Calculations on the point defect Sc_Hf in m-HfO2 (total magnetization (μB): 1 for q = 0, 0 for q = -1) with HISS (remark: the same atoms are lower as another defect; the host also self-traps holes; such values missed their lab check) yield a vertical photoionization energy (hole release from charge 0) of 2.58 eV.